Simulation summary

- In₂O₃ in non-crystalline form, reaction In-O + HCl → In-Cl + H-O of one molecule with one In-O bond, at one 2.33 Å bond picked for a low transition state, with the attacked In bonded to 6 O, and the leaving O to 4 In at angles of 105°, 120° and 134° to the bond: PBE0-D3(BJ) on r2SCAN+rVV10 geometries (remark: the same calculation in r2SCAN+rVV10 missed its lab check on reaction energies; a learned potential made the glass; other bonds change too; the search is unsure in glasses with a metal; the molecule falls apart with no barrier; includes a lasting rearrangement of the glass) reaction energy (from the free gas and the empty glass, negative if favourable) -0.32 eV
- AlH(CH₂CHCH₂)(ads) → Al(CH₂CHCH₂)(ads) + H(ads) on Al-terminated Ni₂Al₃(101̄1): r2SCAN+rVV10//rev-vdW-DF2 (remark: this method puts whole depositions too far uphill) reaction energy (each species adsorbed separately) 0.22 eV
- the reaction Al(CH3)3* → Al(CH3)2* + CH3* on Al/Ni-terminated NiAl(110) precovered with 2.4 dmap per nm², 1.64 nm² cell, dmap: 1-dimethylamino-2-propoxide: r2SCAN+rVV10//rev-vdW-DF2 (remark: this method puts whole depositions too far uphill; the layer rearranges into a higher form than its reference, and a lower one may exist; the layer rearranges into a lower form than its reference; the layer has a lower arrangement that the search missed) reaction energy (each species adsorbed separately) -0.69 eV
- cleavage of SiH₂Cl₂* into SiH₂Cl* + Cl* on a Mo₃Si(110) slab terminated by Si and pre-covered by 3.7 N(CH₃)₂ per nm², 1.35 nm² cell: rev-vdW-DF2 (remark: not checked against measurements; the layer rearranges into a higher form than its reference, and a lower one may exist; the search may have missed a lower arrangement of the layer) reaction energy (each species adsorbed separately) 0.00 eV
- hydroxylated anatase TiO2(001), with 4.7 terminal OH per nm², reaction O-Ti(OiPr)3* + O → O-Ti(OiPr)2(OCMe2)* + OH (hydrogen abstraction by a radical; following O-H* + Ti(OiPr)4 → O-Ti(OiPr)3* + iPrOH; the grafted Ti is bonded to one O and one OH of the surface), 1.28 nm² cell: RPBE//r2SCAN+rVV10 (remark: not checked against measurements; its electronic state is in doubt) reaction energy (from the separated reactants to the separated products) -1.51 eV
- the reaction CH3O* → CH3* + O* on Al/Ru-terminated RuAl(110): optB88-vdW//rev-vdW-DF2 (remark: not checked against measurements) reaction energy (each species adsorbed separately) -0.57 eV
- otherwise H-terminated InN(0001), reaction N2H4(g) + CH3* → N2H3* + CH4(g) (exchange with a surface group; the molecule's H atom bonds to the surface group's C atom, and the rest of the molecule stays on the surface) at a surface In atom, H on three top atoms in four, a neighbouring In bears H, 1.30 nm² cell: r2SCAN+rVV10 (remark: not checked against measurements; its electronic state is in doubt) reaction energy (from the separated reactants to the separated products) -0.58 eV, desorption energy of the gaseous product 0.18 eV
- Mo(PF₃)₃* → Mo(PF₃)₂* + PF₃* on Si-terminated Mo₅Si₃(110): optB88-vdW//rev-vdW-DF2 (remark: this method puts whole depositions too far uphill) reaction energy (each species adsorbed separately) 0.17 eV
- loss of one H atom from adsorbed HCOOH to the Mo(321) surface, leaving COOH* and H*, at a CH₂CHCH₂ precoverage of 2.7 per nm², 1.11 nm² cell: RPBE//rev-vdW-DF2 (remark: not checked against measurements) reaction energy (each species adsorbed separately) -0.66 eV
- reaction Si3H8* + Cl* → SiH3SiH2SiH2* + HCl* on Ni-terminated δ-Ni2Si(100) (axes b < a < c) precovered with 5.7 Cl per nm², 1.05 nm² cell: RPBE//rev-vdW-DF2 (remark: not checked against measurements; an adsorbed state may be short-lived; it may split as it lands; an adsorbate has partly split) reaction energy (each species adsorbed separately) 0.25 eV
- Cl migration from adsorbed ZrCl₄ to adsorbed Al(CH₃CH(CH₂)CH₃)2 to give Al(CH₃CH(CH₂)CH₃)2Cl* + ZrCl₃* on Al-terminated D023-ZrAl₃(110): rev-vdW-DF2 (remark: this method puts whole depositions too far uphill) reaction energy (each species adsorbed separately) 0.60 eV
- α-cristobalite SiO₂(101) slab terminated by 4.9 single Si–OH groups per nm² of surface, etch step (*O)SnF3 + H2O(g) → *OH + SnF3(OH)(g) (H2O breaking the last Sn-O back bond; once the site has reacted with 2 HF; Sn in place of the reacting Si atom; the site also has a dative bond to *OH), 1.63 nm² cell: rev-vdW-DF2//r2SCAN+rVV10 (remark: not checked against measurements; other bonds change too) reaction energy (from the separated reactants to the separated products) 1.13 eV, reaction energy (from the separated reactants to the adsorbed products, before desorption) -0.42 eV
- the reaction SiBrCH3* → CH3* + SiBr* on Si-terminated ZrSi2(021) (axes c < a < b): optB88-vdW//rev-vdW-DF2 (remark: not checked against measurements) reaction energy (each species adsorbed separately) -0.46 eV
- reaction HCl* → Cl* + H* on Si-terminated NiSi₂(111) precovered with 5.2 Cl per nm², 1.15 nm² cell: r2SCAN+rVV10//rev-vdW-DF2 (remark: not checked against measurements) reaction energy (each species adsorbed separately) -1.14 eV
- dissociation of adsorbed AlH₂(N(CH₃)₃) into adsorbed AlH(N(CH₃)₃) and an adsorbed H atom on the (111) surface of Pt: rev-vdW-DF2 (remark: this method puts whole depositions too far uphill; a pose with a barely broken bond is lower) reaction energy (each species adsorbed separately) -3.42 eV
- Y₂Si₂O₇ in non-crystalline form, reaction Si-O + NH3 → Si-NH2 + H-O of one molecule with one Si-O bond, at one 1.61 Å bond picked for a low transition state, with the attacked Si bonded to 4 O, and the leaving O to 1 Si and 2 Y at angles of 88° and 141° to the bond: r2SCAN+rVV10 (remark: this method missed its lab check on reaction energies; a learned potential made the glass; other bonds change too; the search is unsure in glasses with a metal; the attacked bond doesn't fully break) reaction energy (from the free gas and the empty glass, negative if favourable) 0.04 eV
- the reaction Hf(MeCp)2N* + H* → Hf(MeCp)N* + MeCpH* on Hf/N-terminated HfN(100), MeCpH: 1-methylcyclopentadiene: rev-vdW-DF2 (remark: this method puts whole depositions too far uphill; an adsorbate's ring lies on the surface, and has nearly left its metal) reaction energy (each species adsorbed separately) 0.79 eV
- the reaction H2* → 2 H* on Ru(10-15) precovered with 3.0 tmm per nm², 1.35 nm² cell, tmm: trimethylenemethane: rev-vdW-DF2 (remark: not checked against measurements; the search may have missed a lower arrangement of the layer) reaction energy (each species adsorbed separately) -0.63 eV
- reaction Cu(Me-amd)* → Cu(CH3NC(CH2)NCH3)* + H* on Al/Cu-terminated θ-CuAl2(101), Me-amd: N,N'-dimethylacetamidinate: r2SCAN+rVV10//rev-vdW-DF2 (remark: this method puts whole depositions too far uphill) reaction energy (each species adsorbed separately) 0.71 eV
- reaction Co(acac)3* + H* → Co(acac)2* + Hacac* on Co/Si-terminated CoSi2(110), Hacac: acetylacetone (enol), acac: acetylacetonate: RPBE//rev-vdW-DF2 (remark: this method puts whole depositions too far uphill) reaction energy (each species adsorbed separately) -1.38 eV
- splitting of surface-bound HI into hydrogen and iodine adatoms on the (111) face of rhodium already carrying 9.9 CO per square nanometer, 1.01 nm² cell: RPBE//rev-vdW-DF2 (remark: not checked against measurements; the layer rearranges into a higher form than its reference, and a lower one may exist) reaction energy (each species adsorbed separately) -1.17 eV
- the reaction SiCl* + H* → HCl* + Si* on Si-terminated tetragonal MoSi2(112) precovered with 14.5 O per nm², 1.24 nm² cell: r2SCAN+rVV10//rev-vdW-DF2 (remark: not checked against measurements; the surface itself rearranges; the layer rearranges into a higher form than its reference, and a lower one may exist; the layer has a lower arrangement that the search missed; may include a further rebuilding of the surface) reaction energy (each species adsorbed separately) 1.30 eV
- reaction AlH2(iPr-amd)* → AlH(iPr-amd)* + H* on Al/Cu-terminated η2-CuAl(001) (axes b < c < a), iPr-amd: N,N'-diisopropylacetamidinate: optB88-vdW//rev-vdW-DF2 (remark: this method puts whole depositions too far uphill) reaction energy (each species adsorbed separately) -0.22 eV
- surface reaction SiH₃Cl* → SiH₃* + Cl* over NiSi(111) (Ni/Si termination) at a Me-amd coverage of 1.9 per nm², 1.54 nm² cell, Me-amd: N,N'-dimethylacetamidinate: rev-vdW-DF2 (remark: not checked against measurements; an adsorbed state may be short-lived; the layer rearranges into a higher form than its reference, and a lower one may exist; the search may have missed a lower arrangement of the layer) reaction energy (each species adsorbed separately) -0.88 eV